Computed values

According to HSE06, Ba$_{2}$HoTaO$_{6}$ (barium holmium tantalum oxide) (#87) has a net moment of 0.40 μB per atom. According to WC, the (100) surface of BeCN2 (I-4m2) (14.8 Å film) has an electron affinity of 2.28 eV. At the r²SCAN level, Ti5As2S (Pbam) shows a lattice constant a of 6.897 Å, a lattice constant b of 10.12 Å and a lattice constant c of 3.585 Å. According to MACE-MPA-0 (machine-learned potential), AgInSeTe (#160) has an elastic constant C44 of 9.81 GPa, a Poisson's ratio (Hill average) of 0.394, a longitudinal speed of sound in a polycrystal of 3.093 km/s, a transverse speed of sound in a polycrystal of 1.292 km/s and an elastic Debye temperature of 136.8 K. According to vdW-DF2, a neutral F vacancy (site 2 of 3) in Rb2KYF6 (P21/c) (40-atom cell, from the pure elements) (remark: doubtful: it includes the strain energy of another functional's geometry) has a defect formation energy of 7.00 eV. According to r2SCAN+rVV10, a neutral missing Cs atom (V$_{Cs}$) in Cs$_{2}$FeNiC$_{6}$N$_{6}$ (#225) (32-atom supercell) has a net spin moment of the cell of 5 μB and a largest spin moment on one atom of 1.736 μB. According to PBEsol, a neutral Al vacancy in W5AlN6 (P3m1) (48-atom cell, from the pure elements) has a defect formation energy of 4.60 eV. At the HSE06 level, a neutral missing Ir atom (V$_{Ir}$) in BaIr$_{2}$BP (#107) (pure-element reservoirs, 25-atom supercell) (remark: doubtful: it includes the strain energy of another functional's geometry) shows a defect formation energy of 2.79 eV. At the PBEsol level, Hf$_{2}$Al intermetallic (#194) shows an energy of formation of -0.28 eV per atom. At the PET-OMAD-S (machine-learned potential) level, a (110)-oriented surface of TiRuRhAl intermetallic (#216) (4.3 Å slab) shows a surface energy of 2.33 J/m². At the r²SCAN level, a vanadium-for-Hf substitution in Hf$_{2}$Pt$_{9}$Sb (hafnium platinum antimonide) (#123) (1 in every 4 substituted) shows a lattice constant a of 3.994 Å, a lattice constant c of 12.11 Å, a mean distance from the doped site to its 12 nearest neighbours of 2.803 Å and a change in volume per atom of -1.180 %. At the r²SCAN level, a (100)-oriented film of MgRh$_{2}$Zn$_{2}$ intermetallic (~14 Å thick, indexed on the ordered crystal's axes, outermost Zn replaced by Cd) shows a density of states within about 0.2 eV of the Fermi level of 0.419 states/eV per atom.